Task: estimate the RPBE//rev-vdW-DF2 result for protonation of adsorbed acac by H2O* to form Hacac* and OH* on Mo(321) (Hacac: acetylacetone (enol), acac: acetylacetonate).
Answer: reaction barrier referenced to the separately adsorbed reactants 0.57 eV

Q: What does rev-vdW-DF2 on r²SCAN+rVV10 geometries give for one calcium atom on a free-standing graphene sheet with a single carbon vacancy (remark: not checked against measurements)?
A: The permeation barrier across the sheet, referenced to the landing site is 5.80 eV.

Task: estimate the RPBE result for Mg2Cu [Fddd] (with a the shortest axis and c the longest) (remark: not checked against measurements).
Answer: ballistic conductance per unit area across the (111) plane 0.586 ×10¹⁵ S/m² and average Sharvin conductance per unit area over all plane orientations 0.562 ×10¹⁵ S/m²

Q: What does r²SCAN ΔSCF give for an O atom (neighbours Ga at 1.94 Å (which has 3 O), Zn at 1.95 Å (4 O), In at 2.04 Å (5 O); 2.61 Å from the defect) at an O vacancy holding one H (charge -1; as H on metal; the missing O was bonded to 2 Ga and 1 Zn; nearest metals Ga at 1.4 Å, Ga at 1.4 Å, Zn at 1.9 Å, Ga at 3.8 Å and In at 3.8 Å) in low-density non-crystalline InGaZnO4 (mass density 5.24 g/cm³) (remark: not checked against measurements; a learned potential made the glass; metals trap two of the electrons, and in HSE06 such forms are almost never as stable as charge +1; without the cell's charged background, about 0.2 eV higher per unit of positive charge)?
A: The O 1s core-level binding energy shift relative to the O average in the defect-free film is -0.46 eV.

Task: estimate the ωB97M-V//r²SCAN+rVV10 with a CCSD(T) cluster correction result for the etch step (*O)SiF3 + H2O(g) → *OH + SiF3(OH)(g) (H2O breaking the last Si-O back bond; once the site has reacted with 2 HF) on silanol-terminated alpha-cristobalite SiO2 (101) surface, 4.9 OH nm⁻², all single silanols (1.63 nm² cell) (remark: r2SCAN+rVV10 missed its lab check on barriers).
Answer: activation energy from the adsorbed state 1.51 eV, ETS − E_separated reactants 0.90 eV and ETS − E_products(ads) 1.12 eV

Task: estimate the r²SCAN result for gold diffusing by the vacancy mechanism in titanium trialuminide [I4/mmm] (on Al's site, paired with a vacancy of Al) (remark: not checked against measurements; the host rearranges differently round the pair and the lone vacancy).
Answer: impurity–vacancy binding energy (positive if attractive) 0.42 eV

Q: What does LAK give for an O vacancy in a stack of amorphous HfO2 between Ti3AlC(001) electrodes (3.6 Å from the electrode's outer plane at interface 2, in the amorphous HfO2, at a site bonded to 3 Hf, 7.2×10¹³ per cm²) (remark: one site in one model)?
A: The number of electrons transferred from the defect to the electrode (Bader) is -0.02.

Q: What does ωB97M-V/SMD//B3LYP-D4 give for the first transition state (TS1) for breaking the Si-N bond of the Si3N4 model cluster Si(NH2)3-NHSiF3 with OH⁻(aq) (3 further explicit waters, etchant at 1 mol/L, associative path; at this point: Si-O forms and H transfer)?
A: The Si(central)–N(leaving) Wiberg index is 0.62, the IAO charge on the central Si atom is 1.72 e, the IAO charge q(N) of the leaving atom is -1.22 e and the Wiberg bond index of the forming Si–O bond is 0.22.

Q: What does r²SCAN with HSE06 band edges give for a selenium atom occupying a silicon lattice site (Se_Si) in β-molybdenum disilicide (remark: this method missed its lab check)?
A: The minimum stable charge state is 0.00 e.

Task: estimate the r²SCAN+rVV10 result for the reaction O-H* + SiMe3(NMe2) → O-SiMe3* + HNMe2 (SiMe3(NMe2) = (dimethylamino)trimethylsilane) on Cu2O(100) with a bridging OH density of 5.6 nm⁻², as a model of the native oxide on Cu (1.43 nm² cell).
Answer: H–N separation at the saddle point for the bond that forms 1.05 Å, Si–O separation at the saddle point for the bond that forms 2.33 Å, O–H separation at the saddle point for the bond that breaks 1.71 Å, Si–N separation at the saddle point for the bond that breaks 1.90 Å, lower bound on the magnitude of the imaginary vibrational frequency at the transition state 105 1/cm and zero-point correction to the TS energy referenced to the separated reactants 0.08 eV

Q: What does r²SCAN on r²SCAN+rVV10 geometries give for an Al atom (bonded to 3 Cl, and to O of the surface) of intact adsorbed AlCl3 on O-terminated TiN(111) (1 ML of O on the sites of the next N layer, with H on one third of the O atoms) (coverage 1.08 per nm²) (remark: an idealized termination)?
A: The ground-state q_Bader(Al) is 2.41 e, the Bader atomic charge q(Al) in the core-hole final state, hole charge counted is 2.58 e and the core-hole-induced increase in the adsorbate's Bader electron count (overestimates CT) is 0.43.

Q: What does r²SCAN+SOC + Boltzmann transport with a constant mean free path give for Cs4Au7Sn2 [R-3m] (r2SCAN structure) (remark: not checked against measurements)?
A: The transverse orbital magnetoresistance Δρ/ρ at Bλ = 100 T nm (averaged over three axes) is 1.0 %, the transverse orbital magnetoresistance Δρ/ρ at Bλ = 1000 T nm (averaged over three axes) is 32 %, the orbital magnetoresistance with field parallel to current (average of three axes, B times mean free path = 100 T nm) is 0.79 % and the orbital magnetoresistance with field parallel to current (average of three axes, B times mean free path = 1000 T nm) is 27 %.

Task: estimate the scalar-relativistic r²SCAN result for an isolated neutral Kr–Cs atom pair (lowest electronic state found, spin-unrestricted) (remark: spin-contaminated, so the true ground state's may differ).
Answer: excess of α over β electrons at an interatomic distance of 1.5 Å 1

Q: What does one-shot HSE06 on r²SCAN+rVV10 orbitals and geometries give for a free-standing (100) film of 8 cation layers cut from polar orthorhombic (Pca21) ZrO2 (polar axis c, with 2 × (O replaced by 2 F) on each face per 26 Å² cell) (remark: this method missed its lab check; the k-mesh can miss a band edge)?
A: The ionization energy from the bulk VBM averaged over both surfaces is 10.13 eV.

Task: estimate the HISS result for Sn on Zn's site with added H near the interface of amorphous Al2O3 on amorphous InGaZn4O7 (2.3 Å into the amorphous InGaZn4O7 from interface 1) (remark: one site in one model; the glass itself may hold the carrier; the same calculation in HSE06 missed its lab check).
Answer: +3/+1 CTL referenced to the VBM of amorphous InGaZn4O7 3.16 eV

Q: What does r²SCAN+rVV10 give for a 3-atom Ir cluster on β-Si3N4(10-10) with 4.5 NH2 and 4.5 NH per nm² (unreacted with the surface) (remark: this method missed its lab check; may include a change of the surface itself; rests on an intact structure that is metastable against reacting with the surface)?
A: The energy of the heaped or upright form less the flat-lying form is 0.13 eV.